When bismuth orthoborate (P6_322) is calculated with r²SCAN, the formation energy from the elements is -1.95 eV atom⁻¹.
When trilithium arsenide (Fm-3m) is calculated with r²SCAN, the theoretical electronic band gap is 1.63 eV.
When lithium copper aluminum selenide (LiCuAl2Se4) (I-4) is calculated with r²SCAN+rVV10, the calculated density is 4.16 g/cm³, the energy relative to the most stable decomposition products is 6 meV/atom and the cohesive energy of the solid is 3.99 eV atom⁻¹.
We ran r²SCAN+rVV10 on sodium osmium oxide (Na5OsO6) (C2/m) and found that its total magnetic moment per atom is 0.00 μB per atom.